DFT results

ZnSe (R3m), +2% biaxial strain in the (0001) plane, other dimensions held | PBEsol | minimum optical phonon frequency ω_min at the Γ point (imaginary modes negative): 43.66 cm^-1
antifluorite Li2Te (Fm-3m), -0.5% biaxial strain in the (001) plane | SevenNet-0 (machine-learned potential) | minimum optical phonon frequency ω_min at the Γ point (imaginary modes negative): 211.3 cm^-1